DFT results

Calculations on LuAu2 (I4/mmm) with GGA-PBEsol yield a V/N of 19.3 Å3/atom.